DFT results

With r2SCAN+rVV10, we obtain for Na$_2$CdCl$_4$ (Pbam, no. 55) a net magnetization of 0.00 μB/atom.
With DD-r2SCANH with spin-orbit coupling, we obtain for Sr$_2$PbSe$_3$ (P$\bar{3}$m1, no. 164) a calculated E$_{gap}$ of 2.36 eV.
With r2SCAN, we obtain for K$_2$Cd$_2$PbAs (P4mm, no. 99) a mass per unit volume of 5.35 g/cm³, a formation energy ΔE$_{cp}$ relative to the most competing phases of 38 meV per atom, an E$_{coh}$ of 1.96 eV atom⁻¹ and an electronic density of states at the Fermi level N(E$_F$) of 0.16 per eV per atom.
With a learned potential, harmonic, on a structure that the potential relaxed and DFT didn't, we obtain for CaPtBe (P2$_1$3, no. 198) (at: X) a frequency of the softest zone-centre optic mode with a machine-learning interatomic potential (negative when imaginary) of 11 1/cm, a highest zone-centre mode wavenumber from an ML force field neglecting LO/TO splitting of 539 1/cm, a lowest phonon frequency at cell-doubling wavevectors from a machine-learning potential (negative if imaginary) of -35 1/cm, a frequency of the most unstable phonon mode with a machine-learned interatomic potential (negative, or 0 if all modes are stable) of -35 1/cm, a maximum phonon frequency (machine-learning potential) of 542 1/cm and a lowest phonon frequency at the X point from a machine-learning interatomic potential (imaginary modes shown as negative) of -35 1/cm.
With r2SCAN, we obtain for SnPoF$_6$ (Fm$\bar{3}$m, no. 225) a net magnetization of 0.00 μB/atom.
With r2SCAN, we obtain for Nb2MoO7 (I-4m2) (remark: the magnetic order is undecided) a net magnetization of 0.19 μB/atom.
With r2SCAN+rVV10, we obtain for NaZn$_2$Cl$_5$ (P2$_1$, no. 4) a min ω$_{opt}$(Γ) of 42 1/cm and a highest Γ-point phonon frequency including LO–TO splitting of 350 1/cm.
Calculations on Heusler Ru$_2$VGa with r2SCAN, from the Fermi surface yield an average plasma frequency of 2.13 eV.
Calculations on TlSbS2 (R3) with r2SCAN yield a CBM effective mass of 0.68 m₀.
With r2SCAN, we obtain for AgNO$_3$·H$_2$O (C2, no. 5) a volume per atom of 11.5 Å³/atom.
With PBEsol, at 300 K with vibrations, we obtain for Sc$_2$CSb (P6$_3$/mmc, no. 194) a PBEsol volume at 300 K including vibrational effects of 17.73 Å³/atom.
Calculations on CsBi$_5$Te$_8$ (C2/m, no. 12) with r2SCAN+rVV10 yield a min ω$_{opt}$(Γ) of 23 1/cm and a highest Γ-point phonon frequency including LO–TO splitting of 148 1/cm.
Calculations on LaTc$_2$Ga$_2$C (P4/mmm, no. 123) (at: A) with PBEsol, harmonic yield a lowest non-acoustic phonon frequency at Γ using the PBEsol functional (negative values denote imaginary modes) of 121 1/cm, a highest zone-centre vibrational frequency in PBEsol neglecting LO–TO splitting of 500 1/cm, a PBEsol frequency of the softest cell-doubling mode (negative values denote imaginary modes) of -77 1/cm, a PBEsol minimum phonon frequency ω$_{min}$ (negative if imaginary, otherwise set to 0) of -77 1/cm, an upper edge of the PBEsol phonon spectrum of 708 1/cm and a PBEsol frequency of the softest phonon mode at A (negative when imaginary) of -77 1/cm.
With crystal optics for second-harmonic generation (r2SCAN+rVV10's bands, shifted to HSE06's gap), we obtain for SrHgCl4 (I-42m) (wavelength: 1550) a birefringence at 1550 nm of 0.012 and a min. phase-matched λ$_{2ω}$ of 972 nm.
Calculations on Ca$_3$La(BO$_3$)$_3$ (Amm2, no. 38) with PBEsol yield a calculated min. direct gap of 4.45 eV.
With r2SCAN, we obtain for anosovite-type Ta$_3$N$_5$ an isotopically pure average lattice thermal conductivity at 300 K (r2SCAN, BTE) of 13.71 W/m-K and a four-phonon contribution to the total scattering rate of heat-carrying phonons at 300 K (BTE, r2SCAN) of 6 %.